Task: estimate the DD-r²SCAN result for an Ag interstitial defect (Agᵢ) in beta-Si₃N₄ (net spin 1 μB at charge -2 and 0 μB at charge -3) (remark: one charge is never the lowest (negative U); such values missed their lab check).
Answer: vertical emission energy if radiative (electron capture at charge -2) 0.17 eV, vertical photoionization energy (electron release from charge -3) 1.84 eV, vertical emission energy if radiative (hole capture at charge -3) 5.11 eV and vertical photoionization energy (hole release from charge -2) 6.78 eV

Task: estimate the HSE06 result for Rh substituting for Zr (RhZr) in m-ZrO₂ (net spin 1 μB at charge -4 and 0 μB at charge -5, in a metastable form at charge -4) (remark: one charge is never the lowest (negative U); it has rearranged away from the named sites; the host also self-traps holes; such energies were too low in their lab check).
Answer: vertical emission energy if radiative (hole capture at charge -5) 3.43 eV